First-principles data

formula & symmetry & method & density of states within about 0.4 eV of the Fermi level [states/eV per atom] \\
\hline
tungsten monohydride & P-3m1 & DFT-HSE06 & 0.285 \\